Computed values

harmonic transition-state theory on optB88-vdW//rev-vdW-DF2 predicts that the reaction Rh(EtCp)(cod)* → Rh(cyclo[C(CHCH3)CHCHCHCH])(cod)* + H* on Rh(211) precovered with 7.3 CO per nm² (1.78 nm² cell, cod: 1,5-cyclooctadiene) (remark: the same calculation in rev-vdW-DF2 missed its lab check on clean surfaces' barriers; the barrier may be too high, as the path starts above the reactants' lowest state; may be too fast, as any rise to the separated fragments isn't counted) has a lg(k_fwd/s⁻¹) at 200 °C of -1.8, a lg(k_fwd/s⁻¹) at 300 °C of 0.6, a lg(k_fwd/s⁻¹) at 400 °C of 2.3 and a log10 of the reactive sticking coefficient at 300 °C, neglecting site blocking by the layer of -1.3.
harmonic transition-state theory on rev-vdW-DF2 gives the reaction H2O2* → OOH* + H* on Ir(111) precovered with 2.9 PF3 per nm² (1.03 nm² cell) (remark: this method missed its lab check on clean surfaces' barriers; may be too fast, as any rise to the separated fragments isn't counted; a reactant or product has no intact minimum; further bonds break past the saddle) a lg(k_fwd/s⁻¹) at 200 °C of 7.5, a lg(k_fwd/s⁻¹) at 300 °C of 8.4 and a lg(k_fwd/s⁻¹) at 400 °C of 9.0.
harmonic transition-state theory on optB88-vdW//rev-vdW-DF2 predicts that the reaction CH3CH2OH* → CH2CH2OH* + H* on Mo(110) precovered with 10.7 CO per nm² (1.12 nm² cell) (remark: the same calculation in rev-vdW-DF2 missed its lab check on clean surfaces' barriers; the barrier may be too high, as the path starts above the reactants' lowest state) has a lg(k_fwd/s⁻¹) at 200 °C of -0.1, a lg(k_fwd/s⁻¹) at 300 °C of 2.0, a lg(k_fwd/s⁻¹) at 400 °C of 3.6, a log10 of the reverse reaction rate per site in s⁻¹ at unit coverages and 300 °C of 4.6 and a log10 of the reactive sticking coefficient at 300 °C, neglecting site blocking by the layer of -12.6.